Simulation summary

Q: What does GGA-PBEsol give for LaPdGaZn (R3m) (remark: without LO-TO splitting)?
A: The top zone-centre optical mode is 206 cm⁻¹.